amorphous InGaZnO4 with 6.9 OH per nm², band of the bend of OH bonded to Ga (the lower in wavenumber of 2 such; one mode per cell) at the reacting site before the step O-ZrCl3* + H2O → O-ZrCl2(OH)* + HCl (earlier: ZrCl4 binds at O-H and loses Cl as HCl), 1.2 nm² cell; rev-vdW-DF2 (remark: such values missed their lab check in r2SCAN+rVV10; one small patch, and a learned potential made the glass; other bonds also changed, which the equation doesn't show); harmonic wavenumber 842 cm-1
α-cristobalite SiO₂(101) with a single-silanol density of 4.9 nm⁻², band of the bend of OH bonded to Hf and Si (one mode per cell) at the reacting site after the step Hf-O-H* + TiCl4 → Hf-O-TiCl3* + HCl (earlier: HfCl4 binds at O-H and loses Cl as HCl, then H2O replaces the grafted group's Cl with OH, releasing HCl (three times)), 1.6 nm² cell; GGA-PBEsol (remark: such values missed their lab check in r2SCAN+rVV10; the product may have lower forms); harmonic wavenumber 1075 cm-1
clean AlN(101̄0), band of the antisymmetric Al-N stretch of N bonded to three Al and Hf (mixed with the Hf-N stretch of N bonded to three Al and Hf; the highest in wavenumber of 3 such; one mode per cell) at the reacting site after the step Hf(NMe2)4 → Hf(NMe2)3* + NMe2*, 0.9 nm² cell; GGA-PBEsol (remark: the product may have lower forms); harmonic wavenumber 764 cm-1
hafnium oxide [No. 29], V_{Hf}-Hᵢ, charge -1, C1 symmetry, local vibrational mode: the 3rd highest of 3, mainly a stretch of O-O; PBEsol at r2SCAN's lattice (remark: its lab check passed, but had no case like this); harmonic wavenumber 859 cm-1